First-principles data

Crystal; Space group; System; Method; Typical distance from P to the nearest P [Å]; Typical distance from P to the nearest Al [Å]; Typical distance from P to the nearest Ru [Å]; Typical distance from Al to the nearest Al [Å]; Typical distance from Al to the nearest Ru [Å]; Typical distance from Ru to the nearest Ru [Å]
RuAl (ruthenium aluminide); Pm-3m; randomly distributed P_Al substitutional defects, 11.8 per 100 lattice sites, or 24% of the Al sites; DFT-PBEsol; 3.14; 2.90; 2.38; 2.88; 2.52; 2.85